hydroxyl-covered monoclinic HfO2(-111) with OH densities of 2.3 nm⁻² (terminal) and 2.3 nm⁻² (bridging), surface O atom (bonded to 3 Hf, and to Hf of the adsorbate; 1.4 Å below the adsorbate-free surface's top heavy atom) beside the adsorbed product of the step O-H* + O-Hf(NEt2)3* → (O)2Hf(NEt2)2* + HNEt2 (earlier: Hf(NEt2)4 binds at O-H and loses NEt2 as HNEt2), surface coverage 0.76 nm⁻² by r²SCAN+rVV10 (remark: the product may have lower forms) => minimum O–Hf bond length 2.08 Å, O-Hf bond length (max) 2.26 Å, length of the O-Hf bond to the adsorbed species 2.62 Å
near-interface Ga dangling bond with three N back-bonds at SiO2 on both polar faces of Al0.25Ga0.75N, 0.6 Å into the Al0.25Ga0.75N from interface 1, the metal face, (0001), of Al0.25Ga0.75N against SiO2, total charge 0, reaction: Ga• + HCl → Ga-Cl + H by HISS (remark: one path at one site in one model; the released atom ends up bonded, not free; an end point may not be fully relaxed; may include a change elsewhere in the stack; more than one step, with one saddle converged; not checked against measurements) => energy of the transition state with respect to the neutral dangling bond plus free HCl 0.85 eV
bare Ru(0001), Cl atom (in Cl3MoO; bonded to Mo, and to 2 Ru of the surface; one of 2 alike) of the adsorbed product of the step MoOCl4 → MoOCl3* + Cl*, coverage 0.99 per nm² by RPBE ΔSCF on r²SCAN+rVV10 geometries (remark: not checked against measurements; the product may have lower forms) => Cl 2p3/2 binding energy shift relative to Cl bonded to Mo in gas-phase MoOCl4 (work function of the adsorbate-free surface added) -2.11 eV
amorphous InGaZnO4 generated with a cooling rate of 270 K/ps, H atom (neighbours Zn at 1.74 Å (which has 4 O), In at 2.06 Å (5 O); nearest O at 2.33 and 2.42 Å) with the most spin in its sphere at interstitial H (charge 0; as H on metal; nearest metals Zn at 1.7 Å, In at 2.1 Å, Ga at 2.7 Å, Zn at 2.8 Å and Ga at 3.0 Å) by HSE06 on r²SCAN geometries (remark: a learned potential made the glass; the structure isn't a minimum in HSE06; this form is never the stable one in HSE06) => ¹H a_iso 842 MHz, principal value of A(¹H) with the smallest magnitude 839 MHz, principal ¹H hyperfine coupling constant of intermediate magnitude 841 MHz, A_max(¹H) (hyperfine principal value of largest magnitude) 846 MHz
OH-terminated amorphous Al2O3 (7.2 OH nm⁻²), reaction O-H* + Mo(NtBu)2(NMe2)2 → O-Mo(NtBu)2(NMe2)* + HNMe2 (Mo(NtBu)2(NMe2)2 = bis(tert-butylimido)bis(dimethylamido)molybdenum) at a full inhibitor layer of ethanol (bound by EtOH + OH* → C2H5O* + H2O; 5.4 per nm²), supercell area 1.11 nm², p_gas = 10 Pa by transition-state theory on optB88-vdW//r²SCAN+rVV10 (remark: not checked against measurements; a surface atom is drawn up, over an unknown barrier; an unconfirmed saddle; crowded by its periodic images; one patch of a glass that a learned potential made; the separated products may be too high; the slab has a lower form; with estimated vibrations) => log10 of the net rate per site in s⁻¹ at 150 °C, ignoring competing reactions -24.0, log10 of the net rate per site in s⁻¹ at 250 °C, ignoring competing reactions -20.5, log10 of the net rate per site in s⁻¹ at 350 °C, ignoring competing reactions -18.1
the reaction 9/2 [Cu(Me-amd)]2(g) + 13 Al(CH3)3(g) → Cu9Al4(s) + 9 Al(Me-amd)(CH3)2(g) + 21 CH3(g), Me-amd: N,N'-dimethylacetamidinate by optB88-vdW//rev-vdW-DF2 (remark: this method missed its lab check, putting depositions too far uphill) => electronic energy change of the reaction, ΔE 16.90 eV, reaction free energy ΔG(T = 200 °C, pi = 1 bar for each gas) 6.75 eV, reaction free energy ΔG(T = 300 °C, pi = 1 bar for each gas) 4.97 eV, reaction free energy ΔG(T = 400 °C, pi = 1 bar for each gas) 3.20 eV
the reaction Al(CH3CH(CH2)CH3)Cl* → Al(CH3CH(CH2)CH3)* + Cl* on Al/Co-terminated CoAl(110) by optB88-vdW//rev-vdW-DF2 (remark: this method puts whole depositions too far uphill) => energy change of the surface reaction, each species adsorbed on its own -0.16 eV
monoclinic (P21/c) ZrO2 with La on 6.25% of the cation sites and compensating vacancies on 1.56% of the O sites, clamped to the polar phase's (001) plane at +2% biaxial strain, in its own lowest orientation, one quasi-random Zr30La2O63 cell by r²SCAN+rVV10 => lattice parameter β of the monoclinic cell 99.0 deg, unit-cell volume per cation site 35.89 Å³, in-plane film stress, averaged over the two in-plane directions (tensile > 0) -0.1 GPa
organosilicate glass (SiCOH) with CH2 as a quarter of its bridges (modelled as Si32C16O48H32), one H2O molecule, at one cell's lowest site, centred 2.22 Å from the nearest atom of the undisturbed glass, closest contact H to O 1.92 Å, at rest by r²SCAN+rVV10 (remark: the glass is a bond-switching model) => net charge of the molecule from Bader analysis -0.01 e, internuclear distance of the longest bond in the molecule 0.973 Å, largest single-atom displacement of the glass network 0.11 Å, glass deformation energy E_def 0.04 eV
amorphous mixed oxide of indium, gallium and zinc in the atomic proportions 10:1:1, O atom (bonded to 2 In and 1 Ga; to 2 In, 1 Ga and 1 Zn without the defect; 3.08 Å from the defect) at an O vacancy (charge 0; the missing O was bonded to 3 In; nearest metals In at 2.0 Å, In at 2.1 Å, In at 2.3 Å, In at 2.9 Å and Zn at 3.2 Å) by r2SCAN (remark: such values missed their lab check; a learned potential made the glass; it may ionize in a larger cell) => NQCC C_Q for ¹⁷O 4.35 MHz, asymmetry parameter η of the electric field gradient tensor 0.84
reaction Pt(CH3)3(Cp)* + H* → Pt(CH3)3* + CpH* on Si-terminated PtSi(011) (axes b < a < c) by optB88-vdW//rev-vdW-DF2 (remark: this method puts whole depositions too far uphill) => energy change of the surface reaction, each species adsorbed on its own -2.24 eV
gaseous SrCl⁻, singlet, anion of: strontium monochloride by ωB97X-D3(BJ) => q_Hirshfeld(Sr) -0.45 e, q_Hirshfeld(Cl) -0.55 e
an extra In atom in amorphous Al3O3N, charge +3, mean over cells' lowest sites by r2SCAN (remark: a learned potential made the glass) => q_Bader(In) 1.81 e, net spin moment 0 μ_B
gaseous TaHF, name: fluorohydridotantalum by B2GP-PLYP-D3(BJ)//ωB97X-D3(BJ) (remark: the doublet is spin-contaminated, so the true gap may differ much; a ground state's spin is unsure) => electronic spin-state splitting E_doublet − E_quartet 0.13 eV
pair of neutral Tc and Ta atoms in vacuum, lowest-lying state found, measured from the free-atom dissociation limit by scalar-relativistic CCSD(T) (remark: not checked against measurements; lacks spin-orbit coupling, which matters here) => potential energy of interaction with the atoms 1.2 Å apart 71.58 eV, potential energy of interaction with the atoms 1.6 Å apart 1.625 eV, potential energy of interaction with the atoms 1.8 Å apart -4.213 eV
gaseous Zn(SMe)2, name: bis(methanethiolato)zinc by ωB97M-V without VV10//ωB97X-D3(BJ) (remark: not checked against measurements) => mean static electronic polarizability volume α′ 14.4 Å³
GaAs (F-43m) with Si on 1.56% of the As sites (3.4×10²⁰ cm⁻³), periodic array of neutral dopants, at the undoped r2SCAN lattice by r2SCAN (remark: the same calculation in HSE06 missed its lab check) => change in m_opt with SOC relative to without SOC (undoped host, RBA, matched hole density) 23 %
gaseous GeCl3(acac)⁺, doublet, rearranged, cation of: (acetylacetonato)trichlorogermane by ωB97X-D3(BJ) => q_Hirshfeld(Ge) 0.51 e, minimum Hirshfeld charge on a single Cl atom -0.05 e, maximum Cl partial atomic charge (Hirshfeld) -0.01 e, Hirshfeld atomic spin population of germanium 0.01, Hirshfeld spin density on each chlorine atom 0.00
amorphous In-Zn oxide (In:Zn = 1:3), O atom (bonded to 1 In and 3 Zn; 3.09 Å from the defect) at an O vacancy holding one H (charge +1; as H on metal; the missing O was bonded to 4 Zn; nearest metals Zn at 1.7 Å, Zn at 2.0 Å, Zn at 2.4 Å, Zn at 2.6 Å and Zn at 3.4 Å) by LAK on r²SCAN geometries (remark: such values missed their lab check; a learned potential made the glass; includes a lasting rearrangement of the glass) => NQCC C_Q for ¹⁷O -2.27 MHz
Au3In (Pmmn), (111) top surface, current along [10-1], single crystal with fully diffuse surfaces, with the a axis shorter than b by r²SCAN + a Boltzmann size-effect model (remark: not checked against measurements; its bulk resistivity comes from a calculation that missed its lab check) => resistivity at 295 K for a film thickness of 5 nm 20.1 micro-ohm cm, resistivity at 295 K for a film thickness of 10 nm 15.6 micro-ohm cm, resistivity at 295 K for a film thickness of 20 nm 13.3 micro-ohm cm
SiMe2(NMe2)2 adsorbed on α-cristobalite SiO2(101) with 4.9 Si-CH3 per nm², non-dissociative adsorption, θ = 0.61 nm⁻² by HSE06-D3//r²SCAN+rVV10 (remark: not checked against measurements) => adsorption energy (negative if bound) -0.52 eV
bixbyite In2O3 (Ia-3), C on O's site next to a vacancy of O, charge +1, spin 1/2, about C1 symmetry, nucleus: C with 4 In at 2.11 to 2.45 Å, part of the defect and with the most spin by PBEsol on HSE06 geometries (remark: this charge is never the stable one) => ¹³C Fermi contact term a 63.5 MHz, anisotropic ¹³C HFC A_aniso (A∥ = A_iso + 2A_aniso) 52.8 MHz, Voronoi spin population of the atom 0.656 electrons
lone gold atom on a free-standing one-layer h-BN membrane with a 21.8° pentagon/heptagon tilt grain boundary of the B-B bonded type, as adsorbed, incident from above, supercell with 96 atoms in the sheet by HSE06+rVV10 on r²SCAN+rVV10 geometries (remark: the cell has a second, opposite boundary) => E_HOMO vs. vacuum level on the side with the atom -5.13 eV, LUMO energy referenced to vacuum at the atom-bearing face -3.45 eV
unrelaxed (coherent) Si0.75Ge0.25(001)-(2×1) layer with the in-plane lattice of Si, −1.0% strain, H-terminated surface, reaction H* + H* → H2(g) (recombinative desorption) at the two atoms of one dimer (Si-H and Si-H), lateral cell area of 2.36 nm² by ωB97M-V//r²SCAN+rVV10 with a CCSD(T) cluster correction (remark: r2SCAN+rVV10 missed its lab check on barriers; one random arrangement of the alloy) => forward reaction barrier, Ea,fwd 2.93 eV, reverse activation energy from the adsorbed products 0.75 eV